* antimonselite (Sb2Se3), interstitial Mg atom: HSE06 hybrid DFT distance from the Mg atom to its nearest neighbour, Se (charge +2) 2.53 Å